DFT results

elementary step SiOCH(CH3)2* → CH3CH(CH3)O* + Si* over the Ti5Si3(0001) facet terminated by both silicon and titanium by rev-vdW-DF2 (remark: the program warned about an electronic state) => O-Si distance in the transition state (breaking bond) 2.33 Å, magnitude of the transition state's imaginary frequency (rigid slab) 175 cm-1, zero-point correction to the forward barrier -0.03 eV